Calculated properties

At the PBE0-D3(BJ) level, the gas-phase reaction AlH2I → AlHI + H shows a reactant Al-H distance to the leaving group of 1.575 Å, a summed Wiberg-Mayer bond order to the departing ligand of 0.90, a k_rel (relaxed force constant) of the bond undergoing dissociation of 219 N/m, an atoms-in-molecules (AIM) charge on the leaving ligand in the reactant of -0.72 e and an electronic dissociation energy to frozen fragments of 338 kJ/mol.